Simulation summary

DFT (PBEsol) run on substitutional Mg on the Co site at the coincidence-site interface of Si-terminated CoSi₂(111) and β-Si₃N₄(0001), one solute atom per 0.49 nm², matched at 4:1 surface cells, rotated by 0°, Si3N4 strained by -1.2% and -1.2% (remark: not checked against measurements; an idealized interface, with no sites tried inside the Si3N4; depends on the coverage, as the cell is narrow; the solute relaxes over 1 Å off that site) finished: segregation energy from its most stable form, off the lattice sites beside an empty Co site, in bulk CoSi2 (negative if bound) (most stable site) = -2.18 eV